Simulation summary

SnPtSe4 in C2/m, atomically thin sheet, 2 layers; r2SCAN+rVV10; E_vac − E_CBM: 4.93 eV
InSb, (110) film, about 9 Å thick, with As for the outermost Sb; r2SCAN+D3(BJ); E_vac − E_CBM: 4.16 eV
GaAl2As3 in I-4m2, (100) surface, 8.0 Å film; PBE+D3(BJ); E_vac − E_CBM: 4.01 eV
ZrSn3Se8 in P-3m1, atomically thin sheet, 2 layers; LAK; E_vac − E_CBM: 5.60 eV